crystal & system & theory & remark & standard free energy change ΔG° at 25 °C [kJ mol⁻¹] \\
\hline
aqueous conversion of [FeCl(OH)(H2O)4] (octahedral, quintet) to [FeCl(OH)(H2O)2] (tetrahedral, quintet) & balanced by liquid water & r2SCAN-D4/SMD//B3LYP-D4 with no outer waters & not checked against measurements & -11.9 \\